Calculated properties

Within DFT (PBEsol), the (001) face of CrB-type NiZr (4.0 Å film) is found to have a DOS within ~0.2 eV of E_F of 1.055 states/eV per atom.
Within DFT (PBEsol), the (001) surface of NiB (Cmcm) (8.9 Å film) (remark: doubtful: it includes the strain energy of another functional's geometry) is found to have a specific surface energy of 2.84 J/m2.